First-principles data

crystal & symmetry & functional & Fröhlich polaron coupling constant α$_{e}$ of conduction-band electrons & electron Fröhlich polaron binding energy E$_{pol}$ [meV] & Fröhlich polaron coupling constant α$_{h}$ of valence-band holes & hole Fröhlich polaron binding energy E$_{pol}$ [meV] & static dielectric constant used in the polaron calculation & mean LO-phonon energy E$_{LO}$ [meV] \\
\hline
LiSrAgTe$_{2}$ & P3m1 & r²SCAN+rVV10 & 0.64 & 15.0 & 1.01 & 23.7 & 10.5 & 23 \\